DFT results

hexagonal LaAuGe (P6₃mc) / r²SCAN / mass density 9.45 g/cm^3 / signed distance to the hull of all other phases (positive above) -44 meV atom⁻¹ / cohesive energy (E_coh) 4.72 eV per atom / total DOS at the Fermi energy 0.20 per eV per atom
Ni2O3 (Fdd2) / HSE / computed band gap 1.37 eV
Pt4Ge5 (P21/m) / r²SCAN / mass density 12.10 g/cm^3 / signed distance to the hull of all other phases (positive above) 37 meV atom⁻¹ / cohesive energy (E_coh) 5.08 eV per atom / total DOS at the Fermi energy 0.30 per eV per atom
tetragonal MgBeSe₂ (P4/nmm) / r²SCAN+rVV10 / atomic volume 22.2 Å3/atom
hexagonal Sc₄C₂SBrCl (P6₃mc) / r²SCAN / atomic volume 18.3 Å3/atom
monoclinic Mg₃ZrO₅ (C2/m), treated as non-magnetic / r²SCAN / E_f -3.08 eV per atom
monoclinic NdTm₄OsTe₄ (Cm), compare: mixture / RPBE (remark: 4f levels left out) / electronic band gap from the Hammer–Hansen–Nørskov (RPBE) functional 0.00 eV
monoclinic Co₂O(PO₄) (C2/c), transition: Néel / r²SCAN fit to orders, Monte Carlo / antiferromagnetic ordering temperature T_N by total-energy mapping 497 K
HfTiMnC (P4/mmm) / r²SCAN / E_f -0.52 eV per atom
In2AlVO6 (P-6m2) / r²SCAN / E_f -2.36 eV per atom
CoRu2S6 (P21/c) / r²SCAN+rVV10 / net spin moment 0.11 μ_B/atom
orthorhombic Tl₂SnS₃ (Pnma) / r²SCAN / electronic part of the relative permittivity at the r²SCAN level 8.29
trigonal Ba₆Ca₃SiSb₂N₂ (P3̄m1) / r²SCAN+rVV10 / modulus of elasticity in shear 20 GPa / tensile modulus 50 GPa
cubic Ca₃MgSe₄ (Pm3̄m) / HSE / computed smallest direct band-gap energy Eg,dir 2.04 eV / computed E_gap with SO coupling 1.89 eV
tetragonal ScVGe (P4/nmm) / r²SCAN / modulus of elasticity in shear 51 GPa / tensile modulus 135 GPa
CaHfGe2 (P21/m) / r²SCAN / atomic volume 20.8 Å3/atom
rhombohedral MgBe₅N₄ (R3m) / r²SCAN / net spin moment 0.00 μ_B/atom
orthorhombic CaFe₃Sn₄ (Fmmm) / r²SCAN / mass density 7.12 g/cm^3 / signed distance to the hull of all other phases (positive above) 119 meV atom⁻¹ / cohesive energy (E_coh) 3.73 eV per atom / total DOS at the Fermi energy 0.24 per eV per atom
orthorhombic FeMo₂O₄ (Ima2) / r²SCAN / computed band gap 0.60 eV
Cu2Zn3O4 (P1) / r²SCAN / mass density 5.85 g/cm^3 / signed distance to the hull of all other phases (positive above) 122 meV atom⁻¹ / cohesive energy (E_coh) 3.76 eV per atom
monoclinic NiP₂Se₇ (C2/m) / r²SCAN+rVV10 / E_f -0.13 eV per atom
tetragonal ZnBe₂S₃ (I4̄m2) / r²SCAN+rVV10 / mass density 3.12 g/cm^3 / signed distance to the hull of all other phases (positive above) 29 meV atom⁻¹ / cohesive energy (E_coh) 4.23 eV per atom
rhombohedral RuNb₂O₆ (R3) / r²SCAN / net spin moment 0.00 μ_B/atom
Mg3Mn2N4 (C2/c) / r²SCAN / E_f -0.64 eV per atom
tetragonal Mo₃B (I4̄m2) / r²SCAN / mass density 9.56 g/cm^3 / signed distance to the hull of all other phases (positive above) 4 meV atom⁻¹ / cohesive energy (E_coh) 6.03 eV per atom / total DOS at the Fermi energy 0.45 per eV per atom
monoclinic SbBr₃Cl₄ (C2/m) / G₀W₀@r²SCAN (with r²SCAN's spin-orbit coupling added) / computed minimum direct band gap (G0W0+SOC) 3.06 eV / computed offset of the smallest direct gap above the band gap in G0W0 with SOC 0.11 eV
tetragonal Ba₃Ti₂VN₆ (P4/nmm) / r²SCAN / maximum local moment m_max 0.63 μ_B / spontaneous magnetization 0.00 T / Fermi-level spin polarization magnitude 0.00 % / energy change from FM to the most stable non-FM ordering -18 meV per magnetic atom
(112̄4) hexagonal YCoSi surface (P6₃/mmc) / r²SCAN / surface energy per unit area 1.47 J m-2
tetragonal LiNbFe₂P₂ (P4/nmm), double counting: fixed, bands: r2scan, kelvin: 600 / r²SCAN+DMFT at 600 K with a fixed double counting / magnetic-ion share of the DMFT DOS at the gap edge where that share is smaller (0 if gapless or if a wide band sets the gap) 0.00 %
trigonal K₂LaTi₂OsO₉ (P3̄m1) / r²SCAN+U / maximum local moment m_max 1.22 μ_B / spontaneous magnetization 0.00 T / energy change from FM to the most stable non-FM ordering -90 meV per magnetic atom
tetragonal TiTa₅Mn₆C₂ (I4₁md) / r²SCAN / net spin moment 0.38 μ_B/atom
alpha-quartz GeO2 (P3121), (0001) surface / r²SCAN / surface energy per unit area 0.83 J m-2